TaNbW₂Mo₈ in P-1, +1.2% (100) biaxial strain | DFT (PBEsol) (remark: doubtful) | strain-induced change in total energy: 6.002 meV atom⁻¹
LiCd₂InTeSe₃ in Cm | DFT (PBEsol) (remark: doubtful) | static dielectric constant κ: 10.3
Zr₃Hf₂AlC₂ in P3m1, in the unit cell of Zr₃Ta₂AlC₂ | DFT (r2SCAN) | DOS near E_F (about ±0.2 eV): 0.369 states/eV per atom
Ba₃Hf₂O₇ in I4/mmm | hybrid DFT (HSE06) | calculated band gap: 5.12 eV
α-tin(II) sulfide in Pnma, -0.75% (001) biaxial strain | PBEsol on HSE06 bands with spin–orbit coupling | electron mobility averaged over all directions at room temperature: 198.5 cm²/(V s) | average in-plane electron mobility at room temperature (strain plane): 194.8 cm²/(V s) | electron drift mobility at room temperature, perpendicular to the strain plane: 206.0 cm²/(V s) | average hole drift mobility in the plane of strain at room temperature: 25.45 cm²/(V s); vs measured: SnS (Pnma): electron mobility = 8.3 cm²/(V s) (polycrystal, n-type, grain-boundary scattering present); unstrained SnS (orthorhombic, distorted NaCl, Pnma): hole mobility = 90 cm²/(V s) (300 K)
PtPdSi4 in P4/mmm, at 10 GPa | hybrid DFT (HSE06) | volume per atom: 14.9 A^3/atom
MoAl₂ in Pmmn | DFT (r2SCAN) | total EPC strength λ: 0.326 | electron mean free path at room temperature: 12.11 nm
Zr2Pt2Se7Te in P3m1, +1.5% uniaxial strain along [1-100], other dimensions held | rVV10 | lowest Γ-point phonon frequency excluding acoustic modes (imaginary reported as negative): 18.61 1/cm
MoPt2-type WPt₂, under 8 GPa | EAM (force field) (remark: without LO-TO splitting) | ω_max(Γ): 146 1/cm
Nb3V2Cr in Cmmm | PET-OMat-S (machine-learned potential) | polycrystalline shear modulus in the Voigt-Reuss-Hill approximation: 14.40 GPa | E_VRH: 42.04 GPa | maximum zone-centre phonon frequency ω_max of the modelled cell: 254.8 1/cm | polycrystalline Poisson's ratio ν (Hill average): 0.460 | polycrystalline longitudinal sound velocity: 5.028 km/s | isotropic aggregate V_S: 1.370 km/s
Au₂Cu₂In in C2/m | SevenNet-l3i5 (machine-learned potential) | compression modulus: 102 GPa
ZnSiSe₃ in R-3 | r2SCAN+D3(BJ) | directionally averaged hole effective mass (harmonic mean): 0.372 m_0 | maximum zone-centre phonon frequency ω_max of the modelled cell: 414.8 1/cm
CaBiSbTiO₆ in R3 | MACE-MPA-0 (machine-learned potential) (remark: doubtful: the cell is unstable against strain in DFT) | compression modulus: 48 GPa
K₂AlTlTe₄ in I-42m | DFT (r2SCAN) (remark: without LO-TO splitting) | ω_max(Γ): 294 1/cm
CaGeTe₂ in R-3m | mBJ | CBM effective mass: 0.27 m_0
ordered Ta₀.₅Nb₀.₅Mo₄ in Cmmm, -1% (001) biaxial strain | DFT (PBEsol) | DOS near E_F (about ±0.2 eV): 0.480 states/eV per atom | strain-induced change in total energy: 3.940 meV atom⁻¹ | mean biaxial stress (tension positive): -4.198 GPa
SrSF in C2/m | PET-MAD-S 1.6 (machine-learned potential) | compression modulus: 43 GPa
Si₇C in Pmm2, uniaxially strained by +2.4% along [010], zero transverse strain | hybrid DFT (HSE06) | calculated minimum direct energy gap: 0.172 eV | strain-induced change in total energy: 7.759 meV atom⁻¹ | longitudinal stress in uniaxial tension (+) or compression (−): 5.830 GPa
TaMn₂ in I4/mmm | DFT (r2SCAN) | density: 12.31 g/cm3 | average nearest-neighbor distance ⟨d_NN⟩: 2.550 Å | cell length a: 2.982 Å | lattice parameter c: 8.821 Å | mean Ta-site bond distance (CN = 8): 2.592 Å
CuIr₃ in Cmmm, uniaxially strained by +2.4% along [100], zero transverse strain | optB88-vdW | DOS near E_F (about ±0.2 eV): 1.635 states/eV per atom | average v_F: 2.986 10⁵ m/s | strain-induced change in total energy: 10.70 meV atom⁻¹ | longitudinal stress in uniaxial tension (+) or compression (−): 9.585 GPa
HfMoGe₄ in C2/m | DFT (r2SCAN) | density: 9.534 g/cm3 | average nearest-neighbor distance ⟨d_NN⟩: 2.732 Å | cell length a: 9.142 Å | unit-cell edge length b: 3.356 Å | lattice parameter c: 6.901 Å | conventional unit-cell parameter β: 111.6 deg
Rh2CuGa in Fm-3m | DFT (r2SCAN) | volume per atom: 13.1 A^3/atom
Cu₂ZnSnSeS₃ in Cm | hybrid DFT (HSE06) | volume per atom: 20.9 A^3/atom
InAl₅AsSb₅ in P3m1, +3% (11-20) biaxial strain | HISS (remark: without LO-TO splitting) | ω_max(Γ): 351 1/cm